Computed values

HfTi2Cr2N5 (space group R3m) by LDA (VWN) => density of states within about 0.2 eV of the Fermi level 0.408 states/eV per atom, spin polarisation near the Fermi level -2.41 %, largest spin moment on one atom 2.086 μB
Hf8Si (space group I4/mmm) by LDA => density of states within about 0.2 eV of the Fermi level 0.809 states/eV per atom
Nb5Ta2 (space group I4/mmm, No. 139), +2% isotropic strain within the (001) plane by OFR2 => density of states within about 0.2 eV of the Fermi level 1.511 states/eV per atom
beta-molybdenum digermanide by r²SCAN => density of states within about 0.2 eV of the Fermi level 0.157 states/eV per atom, mean Fermi velocity 4.215 10⁵ m/s
PbCuAu2Se4 (space group I-42m, No. 121) by HSE06 => density of states within about 0.2 eV of the Fermi level 0.420 states/eV per atom
rhombohedral divanadium trioxide, -1% isotropic strain within the (11-20) plane by r²SCAN => density of states within about 0.2 eV of the Fermi level 0.509 states/eV per atom, spin polarisation near the Fermi level 100 %, largest spin moment on one atom 1.904 μB, energy relative to the unstrained cell 1.024 meV/atom, mean in-plane stress, positive in tension -1.728 GPa [expt.: unstrained V2O3 (R-3c): ordered moment = 1.2 μB (for V)]
body-centered cubic wolfram, -1.5% strain along [110], no Poisson relaxation by TM => density of states within about 0.2 eV of the Fermi level 0.421 states/eV per atom, mean Fermi velocity 8.110 10⁵ m/s, energy relative to the unstrained cell 6.851 meV/atom, uniaxial stress, positive in tension -8.999 GPa
RhTa5 (space group Cmmm, No. 65), ε_[100] = +3%, uniaxial by HSE03 => density of states within about 0.2 eV of the Fermi level 0.607 states/eV per atom, energy relative to the unstrained cell 7.462 meV/atom, uniaxial stress, positive in tension 4.570 GPa
MnNi6Ga (space group P4/mmm), -1.6% uniaxial strain along [001] by LAK => density of states within about 0.2 eV of the Fermi level 0.420 states/eV per atom, spin polarisation near the Fermi level -26.91 %, largest spin moment on one atom 3.714 μB
Zn2PbSe4 (space group I-42m), on the lattice of Zn2SnSe4 by LDA => density of states within about 0.2 eV of the Fermi level 0.094 states/eV per atom
Ga2Pd4Mg3 (space group P-3m1, No. 164), +1.2% isotropic strain within the (0001) plane by LDA => density of states within about 0.2 eV of the Fermi level 0.372 states/eV per atom
NiRu6Al (space group P4/mmm) by HSE06 => density of states within about 0.2 eV of the Fermi level 0.860 states/eV per atom